{"compound": "germanium nitride (Ge3N4)", "space_group": "#176", "system": "β-Si3N4-type structure, in tension along [10-10], other stresses relaxed", "method": "DFT-r2SCAN", "remark": "this method missed its lab check", "σ_ideal/E": 0.211}